Q: What does PBE give for NbW2 (space group Fmmm)?
A: The unit-cell edge length a is 3.214 angstrom, the b is 4.543 angstrom, the lattice constant c is 13.71 angstrom, the D_calc is 15.28 g/cm^3, the average nearest-neighbor distance ⟨d_NN⟩ is 2.749 angstrom and the separation of the closest pair of atoms is 2.732 angstrom.